First-principles data

When Pt3Au in Pm-3m is calculated with GGA-PBEsol, the density is 21.03 g/cm³, the mean distance to the nearest neighbour is 2.795 Å, the lattice constant a is 3.953 Å and the mean distance from the Pt site to its 12 nearest neighbours is 2.795 Å.
When EuCdZnP2 in P3m1 (-1.5% biaxial strain in the (11-20) plane) is calculated with PW91, the magnetic moment is 1.40 μB per atom.
When Mg2SbI in R3m is calculated with SevenNet-l3i5+D3(BJ) (machine-learned potential), the shear modulus (Hill average) is 8.41 GPa, the Young's modulus (Hill average) is 23.01 GPa, the elastic constant C11 is 45.59 GPa, the elastic constant C12 is 30.71 GPa, the elastic constant C13 is 16.45 GPa and the elastic constant C33 is 46.67 GPa.
We ran PBE0@PBE on Na2Hf2O5 in P4/mmm and found that its calculated smallest direct gap is 4.960 eV.
We ran PET-OMat-S (machine-learned potential) on GaAl2AsSb2 in Imm2 (at p = 4.5 GPa) and found that its lowest optical phonon at the zone centre (negative if imaginary) is 54.22 cm⁻¹.
When MnZnO2 in Cm is calculated with rigid-ion Morse (force field) (remark: doubtful: it relaxed to a cell whose proportions differ from the given one's by over 8%), the volume is 12.7 Å³ per atom.
We ran r2SCAN+D3(BJ) on Al4P3As in R3m and found that its hole mass (harmonic mean over directions) is 0.365 m_e.
When Al4As3P in P-43m is calculated with PET-OMat-S+D3(BJ) (machine-learned potential), the Vickers hardness (empirical estimate) is 6.189 GPa, the longitudinal speed of sound in a polycrystal is 6.186 km/s, the transverse speed of sound in a polycrystal is 3.465 km/s and the elastic Debye temperature is 409.1 K.
We ran GGA-PBEsol on AlGa3N2P2 in P3m1 (+2.4% isotropic strain within the (0001) plane) and found that its lattice constant a is 3.585 Å, its lattice constant c is 11.53 Å, its density is 4.221 g/cm³, its mean distance to the nearest neighbour is 2.065 Å, its shortest distance from Ga to its first shell of neighbours is 1.952 Å and its longest distance from Ga to its first shell of neighbours is 2.353 Å.
When GeSiO4 in P21 (+0.8% isotropic strain within the (001) plane) is calculated with revPBE+D3(BJ), the electron effective mass is 0.66 electron masses.
We ran GGA-PBEsol on GeSi3O8 in P2/m (+2% uniaxial strain along [100]) and found that its longest distance from Si to its first shell of neighbours is 1.829 Å and its mean transverse strain is -0.572 %.
When Fe3Co2Ni in P4/mmm (+5.4% [100]/[001] shear strain) is calculated with SCAN, the density of states within about 0.2 eV of the Fermi level is 0.851 states/eV per atom, the spin polarisation near the Fermi level is -67.44 % and the largest spin moment on one atom is 3.044 μB.
When HfSn3O8 in Pm (uniaxial strain ∥ [100]: +1.6%) is calculated with GGA-PBE, the longest distance from O to its first shell of neighbours is 2.156 Å and the mean transverse strain is -0.062 %.
We ran GGA-PBEsol on Ge2STe in Pm and found that its volume is 24.0 Å³ per atom.
When a sheet of PbSe is calculated with GGA-PBEsol, the electron effective mass is 0.11 electron masses.
When PbZn5SeTe5 in P3m1 (using the CdZn5SeTe5 cell parameters) is calculated with GGA-PBEsol, the mean distance to the nearest neighbour is 2.586 Å and the mean distance from the Pb site to its 4 nearest neighbours is 3.022 Å.